Crystal; System; Method; Remark; Ga 2p core-level binding energy shift relative to the Ga average in the defect-free film [eV]
amorphous InGaZnO_x (In/Ga/Zn molar ratio 1/4/1); "Ga atom (neighbours O at 1.84, 1.85, 1.90, 1.94 and 2.03 Å; nearest metal Zn at 2.98 Å; 2.53 Å from the defect) at interstitial H (charge +1; as a hydroxyl; nearest metals Zn at 2.4 Å, Ga at 2.5 Å, Ga at 2.5 Å, In at 2.7 Å and In at 2.8 Å)"; LAK ΔSCF on r2SCAN geometries; "not checked against measurements; a learned potential made the glass; without the cell's charged background, about 0.2 eV higher per unit of positive charge"; -0.26
amorphous Ga2O3; "Ga atom (with a share of the trapped electrons; neighbours O at 1.85, 1.89 and 1.92 Å; nearest metal Ga at 2.41 Å; 5.18 Å from the defect) at interstitial H (charge -1; as a hydroxyl; nearest metals Ga at 2.4 Å, Ga at 2.6 Å, Ga at 2.8 Å, Ga at 2.8 Å and Ga at 2.9 Å)"; HSE06 ΔSCF on r2SCAN geometries; "not checked against measurements; a learned potential made the glass; metals trap two of the electrons; without the cell's charged background, about 0.2 eV higher per unit of positive charge"; -0.41